Q: What does r2SCAN+rVV10 give for anatase TiO₂ co-doped with 1 Al and 1 V on Ti sites per 16 formula units (space group P1, fully optimized lattice, most stable atomic arrangement found) (remark: not checked against measurements)?
A: The mean bond length of Ti is 1.941 Å, the effective coordination number of Ti is 5.9, the mean bond length of V is 1.839 Å, the effective coordination number of V is 5.3, the mean bond length of Al is 1.912 Å and the effective coordination number of Al is 5.9.

Q: What does DFT-HSE06 give for an O atom (bonded to 2 Si at 1.60 Å with an angle of 148°; 3.4 Å from the defect's centre; 6.6 Å into the amorphous SiO2 from the interface) at a Si dangling bond (backed by three O) (charge 0; spin moment 1 μB; 3.3 Å into the amorphous SiO2 from the interface) in a stack of SiO₂/Si(001) stack (structure 4) (remark: one small model of the interface)?
A: The intrinsic-atomic-orbital (IAO) charge of O (ground state) is -0.93 e.

Q: What does r2SCAN+rVV10 give for single Ir atom on freestanding pristine hexagonal bilayer SiO₂ (activated state for permeation through the membrane) (remark: the top is a crossing of two electronic states)?
A: The deformation energy of the sheet is 0.17 eV.

Task: estimate the harmonic transition-state theory on optB88-vdW//rev-vdW-DF2 result for the bond-breaking step that turns adsorbed CH₂N into adsorbed HCN plus hydrogen adatom on Hf/N-terminated HfN(100) (remark: the same calculation in rev-vdW-DF2 missed its lab check on barriers; the program warned about an electronic state).
Answer: log10 of the forward rate constant in s⁻¹ (200 °C) 6.9, log10 of the forward rate constant in s⁻¹ (300 °C) 7.6, log10 of the forward rate constant in s⁻¹ (400 °C) 8.2 and log10 of the backward rate constant in s⁻¹ (300 °C, per site at unit coverages) 5.9

Q: What does LAK on r2SCAN geometries give for an O atom (bonded to 4 In at 2.05 to 2.31 Å) in am-In₂O₃ (pristine, quenched model 3) (remark: such values missed their lab check; a learned potential made the glass)?
A: The quadrupole coupling C_Q of ¹⁷O is 2.27 MHz.

Task: estimate the HSE06 ΔSCF on r2SCAN+rVV10 geometries result for an O atom (in CH3O3S; bonded to S, and to Hf of the surface; one of 2 alike) of reacted MeSO3H (split into CH3O3S (on Hf) and H (on O)) on HfO₂(-111) (monoclinic, hydroxylated, 2.3 terminal OH nm⁻² + 2.3 bridging OH nm⁻²) (surface concentration Γ = 0.76 nm⁻²) (remark: its lab check passed, but had no case like this; other products may be lower).
Answer: core-level O 1s binding energy (from the vacuum level of the adsorbate-free surface, calibrated to one measured line) 537.01 eV and core-level O 1s binding-energy shift (relative to the substrate's own line) 1.81 eV

Q: What does r2SCAN+rVV10 give for wurtzite-structure AlN with 25% of its cation sites occupied by B (zero stress, one Al₃₆B₁₂N₄₈ SQS supercell, coherent switching path through the planar layered-hexagonal structure) (remark: this method missed its lab check; real films switch at far lower fields)?
A: The intrinsic coercive field from the path's steepest slope (forward) is 29.7 MV/cm and the intrinsic coercive field from the path's steepest slope (backward) is 32.5 MV/cm.

Q: What does B2GP-PLYP-D3(BJ)//ωB97X-D3(BJ) give for the gas-phase dissociative ionization e⁻ + AlBr3(thf) → AlBr2(thf)⁺ + Br + 2 e⁻ (thf: tetrahydrofuran) (remark: not checked against measurements)?
A: The thermochemical threshold energy at 0 K is 10.13 eV.